DFT results

[optB88-vdW//rev-vdW-DF2] the reaction H2* → 2 H* on Ru(0001) precovered with 1.9 dmpd per nm², 1.59 nm² cell, dmpd: 2,4-dimethylpentadienyl (remark: the same calculation in rev-vdW-DF2 missed its lab check on clean surfaces' barriers; the clean surface's cell may differ in width): transition-state destabilization relative to the clean surface, both energies referenced to the gas (positive = less stable) = 0.22 eV
[transition-state theory on PBEsol] single Cu adatom at a B-type step on Cu(111) with Mn in every other edge site (remark: the same calculation in r2SCAN+rVV10 missed its lab check on barriers; the added element's arrangement is assumed; only a scale, as the barrier is under 3 kT): rate constant k(100 °C) per path for terrace hops = 1.2e+11 s⁻¹, rate constant k(250 °C) per path for terrace hops = 2.6e+11 s⁻¹, rate constant k(400 °C) per path for terrace hops = 4.1e+11 s⁻¹
[DFT-r2SCAN] sapphire (Al2O3), Sc-on-Al substitution (Sc_Al), charge 0, atom: Al with 6 O at 1.86 to 1.97 Å, 3.7 Å from the defect: ground-state partial charge on aluminum from Bader analysis = 2.51 e, defect-induced change in the Bader charge on aluminum = 0.00 e
[rev-vdW-DF2] N in place of one Si atom 4.5 Å below the Si-terminated hexagonal MoSi2(10-11) surface, N moves off-site on relaxation: signed vertical distance of N above the clean slab's top atoms = -4.24 Å, distance of N from the ideal lattice position = 1.13 Å, distance from the nitrogen atom to its nearest silicon neighbor = 1.82 Å, distance from the nitrogen atom to its nearest molybdenum neighbor = 2.00 Å, QTAIM charge of N = -1.49 e, maximum host-atom displacement Δr_max = 0.22 Å
[HSE06 on r2SCAN geometries] InGaZnO4 in a low-density amorphous state at 4.75 g/cm³, O atom (bonded to 1 In and 3 Zn; to 1 In and 2 Zn without the defect; 3.93 Å from the defect) at an O vacancy (charge +2; the missing O was bonded to 1 In, 1 Ga and 2 Zn; nearest metals Zn at 2.0 Å, Ga at 2.1 Å, Zn at 2.1 Å, In at 2.9 Å and Zn at 3.1 Å) (remark: such values missed their lab check; a learned potential made the glass): ¹⁷O quadrupolar coupling constant C_Q = -3.22 MHz
[HISS] 4H-SiC, vacancy-Ga pair (Va_C–Ga_Si), at the h site of Si and the k site of C, spin moment 0 μB in charge state +1 and 1 μB in charge state 0: mass-weighted atomic displacement between the relaxed +1 and 0 charge states = 1.42 amu^½ Å, largest atomic displacement between the +1 and 0 charge states = 0.14 Å
[DFT-r2SCAN] a regular O atom near the interface of amorphous SiO2 on amorphous InGaZnO4 (model 2), 1.8 Å into the amorphous SiO2 from interface 2, total charge +1, reaction: O-H → H on another O, sought towards the channel's middle (remark: one path at one site in one model; not checked against measurements): forward activation energy = 0.83 eV, reverse reaction barrier = 0.05 eV, reaction energy ΔE_r (E_FS − E_IS) = 0.78 eV
[HSE06//r2SCAN+rVV10] a-Si3N4 with mixed NH2/NH termination (restructured, 2.6 NH2 groups/nm² exchanged for F), reaction NH2(surface) + HF(g) → F(surface) + NH3(g), 1.16 nm² supercell (remark: not checked against measurements; its edge-sharing tetrahedra may be unusually reactive; one patch of a glass that a learned potential made): mean differential reaction energy over the range from zero to this coverage = -1.01 eV, mean reaction energy between 1.7 nm⁻² and this coverage = -0.90 eV
[LAK + Boltzmann transport with a constant mean free path] BaNi2Al9 in P6/mmm, r2SCAN structure (remark: not checked against measurements): orbital contribution to the transverse MR ratio (3-axis avg., B·λ = 100 T·nm) = 2.5 %, orbital contribution to the transverse MR ratio (3-axis avg., B·λ = 1000 T·nm) = 55 %, longitudinal Lorentz-force magnetoresistance Δρ/ρ_0 (three-axis mean, B × mean free path = 100 T nm) = 1.3 %, longitudinal Lorentz-force magnetoresistance Δρ/ρ_0 (three-axis mean, B × mean free path = 1000 T nm) = 21 %
[PBEsol on HSE06 geometries] monoclinic HfZrO4 in Pc, monoclinic, vacancy-vacancy pair (Va_Zr–Va_O), polar orthorhombic phase, Hf and Zr in alternate (001) planes, charge -1, spin 1/2, on the O site with 1 Hf and 2 Zr at a mean 2.11 Å, about C1 symmetry, nucleus: Zr with 8 O at 2.04 to 2.73 Å, 2.73 Å from the atom with the most spin (remark: this charge is never the stable one; the isotropic part lacks core polarization): axial hyperfine parameter b of ⁹¹Zr (defined by A∥ = a + 2b) = 0.07 MHz
[HSE06 (partly with r2SCAN force constants) + T-matrix and Boltzmann transport] monoclinic HfO2, In-on-Hf substitution (In_Hf), q = -1, without phonon-carrier scattering, orientational average (remark: the same calculation in r2SCAN missed its lab check on dopants that give free carriers; the defect's scattering is probably a little low; the host's anharmonic force constants fit less well than usual): κ_ph (T = 300 K, n_def = 1 × 10¹⁷ cm⁻³) = 13.1 W/m-K, κ_ph (T = 300 K, n_def = 1 × 10¹⁸ cm⁻³) = 13.0 W/m-K, κ_L at 300 K with 1 × 10¹⁹ defects/cm³ = 13.0 W/m-K, lattice thermal conductivity at 300 K for a defect concentration of 1 × 10²⁰ cm⁻³ = 12.4 W/m-K, k_L (300 K, defect conc. 1e21 cm⁻³) = 9.27 W/m-K
[DFT-r2SCAN] amorphous InGaO_x (In/Ga = 3/1), O atom (bonded to 2 In and 1 Ga; 3.83 Å from the defect) at interstitial H (charge +1; as a hydroxyl; nearest metals Ga at 2.3 Å, In at 2.6 Å, In at 2.8 Å, In at 3.0 Å and In at 3.0 Å) (remark: not checked against measurements; a learned potential made the glass; without the cell's charged background, about 0.2 eV higher per unit of positive charge; with the core hole its sign may differ): initial-state contribution to the O 1s binding energy shift from the average over O atoms in the defect-free film = -0.29 eV, O 1s binding energy shift in the initial-state approximation, relative to the same atom without the defect = -0.01 eV